We ran PBE0@PBE on HfSnTe4 (I-4) (-2.4% biaxial strain in the (001) plane) and found that its computed energy band gap is 1.48 eV.